Formula & Symmetry & Theory & Result \\
\hline
Ca3PCl3 & Pm-3m & PBEsol & calculated energy gap 1.66 eV \\
NbVS$_{5}$ & P2$_{1}$/m, monoclinic & r2SCAN+D3(BJ) & density ρ 3.320 g/cm^3; mean NN distance 2.207 Å; lattice parameter a 7.680 Å; b-axis lattice constant 4.586 Å; cell parameter along the c axis 8.639 Å; angle β between the conventional lattice vectors a and c 90.71 degrees \\
Sc$_{6}$GaN$_{7}$ & Immm, orthorhombic & HSE06 & density ρ 4.696 g/cm^3; mean NN distance 2.211 Å; lattice parameter a 3.148 Å; b-axis lattice constant 4.477 Å; cell parameter along the c axis 21.95 Å; mean Ga-site bond distance (CN = 6) 2.195 Å \\
gallium orthoarsenate & I4$_{1}$/amd, tetragonal & DD-RSH-CAM & calculated energy gap 5.40 eV \\